compound  system  method  remark  ⁶⁷Zn C_Q [MHz]
amorphous oxide of Ga and Zn in the atomic ratio 1:1  Zn atom (bonded to 4 O; 2.65 Å from the defect) at an O vacancy holding one H (charge +1; as H on metal; the missing O was bonded to 1 Ga and 3 Zn; nearest metals Zn at 1.7 Å, Zn at 1.8 Å, Zn at 2.6 Å, Ga at 3.2 Å and Ga at 3.2 Å)  HSE06 on r2SCAN geometries  such values missed their lab check; a learned potential made the glass; includes a lasting rearrangement of the glass  29.0